First-principles data

| Formula | Symmetry | Case | Theory | V/N [Å^3/atom] |
|---|---|---|---|---|
| UPt4Au | F-43m | - | MS1 | 17.1 |
| Sr2HfPbO6 | R3 | - | SevenNet-0 (machine-learned potential) | 14.7 |
| Hf2NiSi2 | C2/m | - | HSE12s | 15.5 |
| ScTa3O9 | Pnma | - | MACE-MPA-0+D3(BJ) (machine-learned potential) | 11.3 |
| Sr4AgCu3 | Pmm2 | - | BEEF-vdW | 30.4 |
| Fe2Pd2Ni3 | C2/m | -0.8% biaxial strain in the (001) plane | EAM (force field) | 12.3 |
| ordered Sr2Zn0.5Cd0.5Si2OS6 | P-4 | +3% uniaxial strain along [100] | HSE06 hybrid DFT | 23.4 |
| TaNb2VN4 | Pmm2 | at 9 GPa | r2SCAN meta-GGA | 10.1 |